Calculated properties

KLaSn₂Se₆ (P4/mmm) by PET-OMAD-S (machine-learned potential) (remark: without LO-TO splitting) => ω_max(Γ) 182 1/cm